DFT results

r2SCAN predicts that F6 K1 Li1 Np1 (P-31c) has an energy above hull of 86 meV/atom, a cohesive energy of 4.92 eV/atom, a density of 4.30 g/cm³ and a formation energy with spin-orbit coupling of -3.584 eV/atom.
r2SCAN predicts that Al1 In2 Pd1 Rh2 Zr3 (Amm2) has a plasma frequency of 2.80 eV, a rms Fermi velocity of 3.40 ×10⁵ m/s, a resistivity times mean free path of 25.6 ×10⁻¹⁶ Ω m², a lowest plasma frequency of 1.50 eV, a highest plasma frequency of 4.34 eV and a resistivity times mean free path along best axis of 12.2 ×10⁻¹⁶ Ω m².
r2SCAN predicts that Pd6 Sb2 Sc1 (C2/m) has an electrons per atom (filled shells, Sb 5p) of 3.4 and a band centre from the Fermi level (filled shells, Sb 5p) of -4.46 eV.
r2SCAN predicts that Ga1 La1 Ni1 Zn2 (P4/mmm) has an electrons per atom (filled shells, Zn 3d) of 10, a band centre from the Fermi level (filled shells, Zn 3d) of -7.32 eV, an electrons per atom (filled shells, Ga 4s) of 1.3, a band centre from the Fermi level (filled shells, Ga 4s) of -6.46 eV, an electrons per atom (filled shells, Ga 4p) of 2.5 and a band centre from the Fermi level (filled shells, Ga 4p) of -2.72 eV.
HSE06 predicts that Ba3 O9 Pa1 Ti2 (P-3m1) has a computed band gap of 0.34 eV.
r2SCAN+U+rVV10 shifted to the HSE06 gap predicts that Br4 Mn1 Na1 Tl1 (P2_1/m) has an onset of direct absorption at 1 per μm of 4.57 eV, a computed onset above band gap of 0.07 eV, an onset of direct absorption at 10 per μm of 4.75 eV, a direct absorption at 589 nm of 0.00 per μm and an efficiency of an ideal solar cell 0.5 μm thick by direct absorption of 0.0 %.
r2SCAN predicts that Ga1 S4 Y6 (Cmcm) has a states at the Fermi level per eV per atom of its element (Y 4d) of 0.73, a states at the Fermi level per eV per atom of its element (Ga 4s) of 0.016, a states at the Fermi level per eV per atom of its element (Ga 4p) of 0.21 and a states at the Fermi level per eV per atom of its element (S 3p) of 0.054.
r2SCAN gives Al1 B2 Fe5 Nb2 (P4/mbm) a nearest neighbours (Fe–B) of 2.05 Å, a nearest neighbours (Fe–Al) of 2.46 Å and a nearest neighbours (Nb–B) of 2.46 Å.
r2SCAN predicts that GaRuSbO6 (P42nm) has an electron mass (in the ab plane) of 2.8 m_e and an electron mass (along c) of 32 m_e.
r2SCAN predicts that Fe1 Hf3 Sc3 Te2 (Amm2) has a shear modulus of 51.0 GPa, a Young's modulus of 129 GPa, a Poisson ratio of 0.27, a density of 8.52 g/cm³, a hydrostatic bulk modulus of 90.2 GPa and a universal anisotropy index of 0.45.
r2SCAN gives Ir3 Ni1 Sb4 Sr2 (P-4m2) a unscreened plasma energy of free electrons of 3.90 eV, a least unscreened plasma energy over polarisations of 2.50 eV, a lowest plasmon of 15.48 eV, a plasmonic quality −ε1/ε2 at 633 nm of 0.30, a sunlight absorbed by an opaque piece of 43 % and a daylight through a 10 nm film of 41 %.
r2SCAN gives Hf2Ni3AgAl2 (P3m1) a mean interband ε2 from 800 to 2500 nm of 28.
r2SCAN predicts that Ga1 Y1 Zn1 (Immm) has a volume of 20.1 Å³/atom.
r2SCAN predicts that Ba1 Ca1 Sr14 (P4/mmm) has a mean Bader charge (Ba) of 0.34 e, a mean Bader charge (Sr) of 0.08 e and a mean Bader charge (Ca) of -1.48 e.
r2SCAN gives paraelectric CDP an electrons per atom (filled shells, Cs 5p) of 6.0, a band centre from the valence band top (filled shells, Cs 5p) of -5.77 eV, an electrons per atom (filled shells, H 1s) of 0.4, a band centre from the valence band top (filled shells, H 1s) of -7.78 eV, an electrons per atom (filled shells, P 3p) of 1.1 and a band centre from the valence band top (filled shells, P 3p) of -5.05 eV.
r2SCAN+rVV10 shifted to the HSE06 gap gives Ca3 Pb1 Po4 (Pmmm) a refractive index at 589 nm (along a) of 3.58, a refractive index at 589 nm (along b) of 4.65 and a refractive index at 589 nm (along c) of 3.55.
r2SCAN predicts that C5 Mo1 Ti4 (R-3m) has a bulk modulus of 282 GPa.
r2SCAN predicts that Heusler Ni2ZrIn (Fm-3m) has an electrons per atom (filled shells, Ni 3d) of 8.9, a band centre from the Fermi level (filled shells, Ni 3d) of -1.94 eV, an electrons per atom (filled shells, Zr 4d) of 3.2, a band centre from the Fermi level (filled shells, Zr 4d) of -2.65 eV, an electrons per atom (filled shells, In 5s) of 1.2 and a band centre from the Fermi level (filled shells, In 5s) of -6.80 eV.
r2SCAN gives Pd2 Sn1 Tb2 (P4/mbm) an interband ε2 (0.5 eV) of 52, an interband ε2 (0.75 eV) of 50, an interband ε2 (1 eV) of 35, an interband ε2 (1.25 eV) of 22, an interband ε2 (1.5 eV) of 16 and an interband ε2 (2 eV) of 16.
r2SCAN predicts that Hf1 Pd9 Ti2 (P4/mmm) has a plasma frequency of 2.06 eV, a rms Fermi velocity of 2.90 ×10⁵ m/s, a resistivity times mean free path of 43.7 ×10⁻¹⁶ Ω m², a lowest plasma frequency of 1.48 eV, a highest plasma frequency of 2.30 eV and a resistivity times mean free path along best axis of 36.7 ×10⁻¹⁶ Ω m².
r2SCAN+rVV10 predicts that Br6 Cs2 Rb1 Tl1 (P2_1/c) has an electrons per atom (filled shells, Cs 5p) of 6.0, a band centre from the valence band top (filled shells, Cs 5p) of -6.30 eV, an electrons per atom (filled shells, Rb 4p) of 6.0, a band centre from the valence band top (filled shells, Rb 4p) of -8.98 eV, an electrons per atom (filled shells, Tl 6s) of 1.1 and a band centre from the valence band top (filled shells, Tl 6s) of -5.21 eV.
r2SCAN gives Ba1 Ga5 Pd2 (Immm) an electrons per atom (filled shells, Ga 4p) of 2.1 and a band centre from the Fermi level (filled shells, Ga 4p) of -3.28 eV.
r2SCAN+rVV10 shifted to the HSE06 gap predicts that Br9 Cs1 Rb2 Sb2 (P-3m1) has a refractive index at 589 nm (across c) of 2.44 and a refractive index at 589 nm (along c) of 2.47.
r2SCAN predicts that Ca1 Co1 Mn1 Si2 (I-4m2) has a shear modulus of 70.3 GPa, a Young's modulus of 166 GPa, a Poisson ratio of 0.18, a density of 4.41 g/cm³, a hydrostatic bulk modulus of 86.2 GPa and a universal anisotropy index of 0.28.
r2SCAN gives La1 Mg6 Sr1 (Amm2) an absorption of a small sphere in water (400 to 700 nm) of 26 μm²/μm³ and an absorption of a small sphere in water (700 to 1350 nm) of 4.7 μm²/μm³.
r2SCAN+rVV10 gives HgC10N2H8Br2 (Cmmm) a mean Bader basin volume (N) of 13.6 Å³, a mean Bader basin volume (H) of 5.7 Å³, a mean Bader basin volume (Hg) of 19.9 Å³, a mean Bader basin volume (C) of 11.3 Å³ and a mean Bader basin volume (Br) of 36.7 Å³.
r2SCAN with spin–orbit coupling gives Ge1 Na2 S5 Ti1 (Cmc2_1) a valence spin splitting of 0.00 meV and a conduction spin splitting of 0.00 meV.
r2SCAN+rVV10 gives Cs3 Ho3 Pu1 S8 (R-3m) a mean electron mass of 9.90 m_e.
r2SCAN+rVV10 gives In1 La4 Se1 Te2 (P2/m) a field gradient Vzz (In) of 6.30 ×10²¹ V/m², a field gradient's asymmetry (In) of 0.21, a quadrupole coupling size (In) of 118 MHz, a highest NQR line (In) of 19.5 MHz, a field gradient Vzz (Se) of -2.39 ×10²¹ V/m² and a field gradient's asymmetry (Se) of 0.43.
r2SCAN predicts that Hf1 N4 Ti2 Zr1 (P2/m) (remark: metallic, and in good metals electrons carry most of the heat) has a bulk over shear modulus of 1.57, a longitudinal sound speed of 7.85 km/s, a transverse sound speed of 4.61 km/s, a mean sound speed of 5.11 km/s, a Debye temperature of 690 K and a minimum lattice thermal conductivity of 2.0 W/(m K).
r2SCAN predicts that O6 Sr2 Ta1 Zr1 (C2/m) has an interband ε2 (0.5 eV) of 0.33, an interband ε2 (0.75 eV) of 0.09, an interband ε2 (1 eV) of 0.04, an interband ε2 (1.25 eV) of 0.03, an interband ε2 (1.5 eV) of 0.02 and an interband ε2 (2 eV) of 0.33.
HSE06 gives Ag1 Cu1 O8 S2 (R-3) a computed band gap of 1.39 eV.